α-quartz SiO2 (space group P3221), S on O's site, charge +1, C1 symmetry by PBEsol at r2SCAN's lattice → average S–Si bond length over 2 bonds to the defect S 2.167 angstrom